Computed values

Compound & Symmetry & Case & Functional & Remark & Result \\
\hline
Co$_4$In$_4$Sn$_2$BiSb & Pm & - & r2SCAN-L & - & N(E) within ~0.4 eV of E$_F$ 0.748 states/eV per atom \\
Mg$_2$AuAg & P4/mmm & Cd at the Mg position, sublattice concentration 1/16 & r2SCAN & - & N(E) within ~0.4 eV of E$_F$ 0.270 states/eV per atom \\
YNiP$_2$ & I$\bar{4}$m2 & Se at the P position, sublattice concentration 1/18 & r2SCAN+SOC & - & N(E) within ~0.4 eV of E$_F$ 0.301 states/eV per atom \\
ZrSi2 & C2/c & Bi substituting for Si (next to 4 Si and 4 Zr), 1 in 20 & PBEsol & - & N(E) within ~0.4 eV of E$_F$ 0.328 states/eV per atom \\
A15 Mo$_3$Sn & - & As at the Sn position, 25% As-doped & r2SCAN & - & N(E) within ~0.4 eV of E$_F$ 0.521 states/eV per atom \\
PtAu$_4$Ag & Cmmm & neutral Ag-site vacancy, calculated in a cell of 36 atoms & HSE06 & - & N(E) within ~0.4 eV of E$_F$ 0.245 states/eV per atom \\
HfMoN$_2$ & P$\bar{6}$m2 & W at the Hf position, 12.5% W-doped & PBEsol & - & N(E) within ~0.4 eV of E$_F$ 0.433 states/eV per atom \\
Nb4VC2N3 & Amm2 & neutral Nb vacancy (site 2 of 4), 50-atom cell & SCAN+rVV10 & - & N(E) within ~0.4 eV of E$_F$ 0.502 states/eV per atom \\
BaLa2Se3 & P-3m1 & neutral Ba-on-La antisite, 24-atom cell & HSEsol & - & N(E) within ~0.4 eV of E$_F$ 0.319 states/eV per atom \\
Mn$_2$Ni$_5$Ge & Pbam & neutral Ni-site vacancy (site 2 of 3), calculated in a cell of 32 atoms & PBEsol & - & N(E) within ~0.4 eV of E$_F$ 0.618 states/eV per atom; spin polarisation near the Fermi level -7.92 %; cell spin magnetic moment 37.29 μ_B; largest single-site spin moment (m$_{max}$) 3.455 μ_B \\
Sc$_3$RuPt$_2$ & P4/mmm & neutral Pt-site vacancy, calculated in a cell of 24 atoms & r2SCAN & - & N(E) within ~0.4 eV of E$_F$ 0.472 states/eV per atom \\
TaCr$_3$Al$_2$C$_2$ & P3m1 & neutral O in an interstitial position, calculated in a cell of 32 atoms & PBEsol & doubtful: the average over energy may be far from the value at the Fermi level itself, and can even change the other way & N(E) within ~0.4 eV of E$_F$ 0.706 states/eV per atom \\
Th3P4-type La$_3$S$_4$ & - & - & r2SCAN+SOC & doubtful: the average over energy may be far from the value at the Fermi level itself, and can even change the other way & N(E) within ~0.4 eV of E$_F$ 0.673 states/eV per atom \\
L12-ordered Au$_3$Cu & - & Cd at the Au position, sublattice concentration 1/24 & HSEsol & - & N(E) within ~0.4 eV of E$_F$ 0.245 states/eV per atom \\
K2NaZnF6 & I4/m & Rb substituting for K, 1 in 6 & HSE06 & doubtful: the cell isn't fully relaxed & N(E) within ~0.4 eV of E$_F$ 0.485 states/eV per atom \\
damiaoite (PtIn$_2$) & - & Rh at the In position, sublattice concentration 1/16 & HSE06 & doubtful & N(E) within ~0.4 eV of E$_F$ 0.286 states/eV per atom \\
Sc$_3$P$_2$ & Pnma & Sb at the P position (7-fold site), sublattice concentration 1/16 & r2SCAN & - & N(E) within ~0.4 eV of E$_F$ 0.688 states/eV per atom \\
Ca2Zn7Al & P-4m2 & - & r2SCAN & - & N(E) within ~0.4 eV of E$_F$ 0.452 states/eV per atom \\
MgRu2Ge2 & I4/mmm & Mn substituting for Ru, 1 in 10 & HISS & - & N(E) within ~0.4 eV of E$_F$ 0.292 states/eV per atom; spin polarisation near the Fermi level -0.12 %; cell spin magnetic moment 3.75 μ_B; largest single-site spin moment (m$_{max}$) 4.109 μ_B \\
CaInN & P4/nmm & neutral N-site vacancy, calculated in a cell of 24 atoms & LDA & - & N(E) within ~0.4 eV of E$_F$ 0.138 states/eV per atom \\
Mg$_3$PdAl$_3$Ge$_2$ & P$\bar{6}$2m & - & HLE17 & - & N(E) within ~0.4 eV of E$_F$ 0.251 states/eV per atom \\
Y2IrNi3As4 & P-4m2 & neutral Ir interstitial, 30-atom cell & HSE06 & doubtful: a label or description may not fit the structure that was computed & N(E) within ~0.4 eV of E$_F$ 0.298 states/eV per atom \\
PuSi$_2$ & P6/mmm & neutral Pu-site vacancy, calculated in a cell of 36 atoms & r2SCAN & not the ground state & N(E) within ~0.4 eV of E$_F$ 1.026 states/eV per atom; spin polarisation near the Fermi level 52.80 %; cell spin magnetic moment 59.54 μ_B; largest single-site spin moment (m$_{max}$) 5.124 μ_B \\
TaSiGe & P3$_1$12 & - & LDA & - & N(E) within ~0.4 eV of E$_F$ 0.306 states/eV per atom; enthalpy of mixing ΔH$_{mix}$ from the P6422 end members TaSi$_2$ and TaGe$_2$ 20.59 meV atom⁻¹ \\
HfNiZn$_{11}$ & P$\bar{1}$ & neutral C in an interstitial position, calculated in a cell of 26 atoms & SG4 & - & N(E) within ~0.4 eV of E$_F$ 0.283 states/eV per atom \\
Pd2B & Pnnm & W substituting for Pd, 1 in 16 & HSE06 & - & N(E) within ~0.4 eV of E$_F$ 0.247 states/eV per atom \\
Sn$_5$Ge$_8$Si & Imm2 & P at the Ge position (site 6 of 8), sublattice concentration 1/16 & r2SCAN+SOC & - & N(E) within ~0.4 eV of E$_F$ 0.130 states/eV per atom \\
Ag2Al & P2/m & Hg substituting for Ag (next to 10 Ag and 2 Al), 1 in 16 & PBEsol & - & N(E) within ~0.4 eV of E$_F$ 0.257 states/eV per atom \\
Sc$_2$AlSi$_2$ & P4/mbm & neutral B in an interstitial position, calculated in a cell of 30 atoms & PBEsol & - & N(E) within ~0.4 eV of E$_F$ 0.399 states/eV per atom \\
Sr$_2$CaLaIr & P4/mmm & Mn at the Ir position, sublattice concentration 1/6 & PBEsol & - & N(E) within ~0.4 eV of E$_F$ 0.840 states/eV per atom; spin polarisation near the Fermi level -5.25 %; cell spin magnetic moment 2.623 μ_B; largest single-site spin moment (m$_{max}$) 3.092 μ_B \\
Ni$_2$SnS$_4$ & Fd$\bar{3}$m & - & r2SCAN & - & N(E) within ~0.4 eV of E$_F$ 0.749 states/eV per atom \\
Zr4GeP2 & P21/m & neutral Zr vacancy (next to 2 Ge and 2 P), 28-atom cell & optB88-vdW & - & N(E) within ~0.4 eV of E$_F$ 0.567 states/eV per atom \\